{"formula": "Au2CrO2", "sg": "P-3m1", "xc": "r2SCAN", "formation energy [eV atom⁻¹]": -1.24}
{"formula": "TaPt2S3Te2Se", "sg": "Cm", "xc": "r²SCAN+D3(BJ)+SOC", "remark": "doubtful: it includes the strain energy of another functional's geometry", "mixing enthalpy with respect to Cm TaPt2S3Se3 and Cm TaPt2S3Te3 [meV atom⁻¹]": -13.39}
{"formula": "YVO4", "sg": "I41/amd", "xc": "r2SCAN", "K_0 [GPa]": 141, "measured": "bulk modulus 138 GPa"}
{"formula": "K3PS3", "sg": "R3m", "xc": "PBEsol", "polycrystalline shear modulus in the Voigt-Reuss-Hill approximation [GPa]": 9.50, "Hill Young's modulus E_H [GPa]": 24.33, "second-order elastic constant C11 [GPa]": 26.71, "second-order elastic constant C12 [GPa]": 6.68, "second-order elastic constant C13 [GPa]": 14.96}
{"formula": "VFeF6", "sg": "R-3", "case": "(0001) biaxial strain, ε = -2%", "xc": "HSE06", "remark": "doubtful", "calculated band-gap energy [eV]": 2.52}
{"formula": "Ga2AlP2As", "sg": "P3m1", "xc": "PBEsol", "minimum optical phonon frequency ω_min at the Γ point (imaginary modes negative) [cm-1]": 66.83, "mean clamped-ion dielectric constant": 10.50, "orientationally averaged refractive index in the long-wavelength limit": 3.241}
{"formula": "MgAl2Se4", "sg": "Cccm", "xc": "BLYP", "conduction-band effective mass [m0]": 0.16}
{"formula": "CoZrF6", "sg": "R-3", "case": "at 3 GPa", "xc": "HSE06", "calculated band-gap energy [eV]": 5.03}
{"formula": "V4FeMo3", "sg": "Fmmm", "xc": "PBEsol", "K_0 [GPa]": 243}
{"formula": "Sn3GeO8", "sg": "P-4m2", "case": "(110) biaxial strain, ε = -2%", "xc": "DD-PBE0", "calculated band-gap energy [eV]": 3.88}
{"formula": "Ga2Se2S", "sg": "Cm", "xc": "r²SCAN+D3(BJ)-ATM", "conduction-band effective mass [m0]": 0.20}
{"formula": "SrAg3AlGa", "sg": "P63/mmc", "xc": "r²SCAN+SOC", "cell volume per atom [A^3/atom]": 20.7}
{"formula": "GaBNP", "sg": "P3m1", "case": "at p = 2 GPa", "xc": "r2SCAN", "cell volume per atom [A^3/atom]": 11.7}
{"formula": "TiRh5", "sg": "Cmmm", "case": "under uniaxial strain of +1% in the [001] direction", "xc": "HSE06", "minimum optical phonon frequency ω_min at the Γ point (imaginary modes negative) [cm-1]": 128.2}
{"formula": "AlVW", "sg": "P3m1", "xc": "PBEsol", "electron-phonon resistivity at 300 K [μΩ-cm]": 15.4}
{"formula": "Ra2ZnSeO6", "sg": "Fm-3m", "case": "constrained to the Ra2ZnTeO6 lattice", "xc": "HSE06", "remark": "doubtful", "calculated lowest direct bandgap [eV]": 0.706}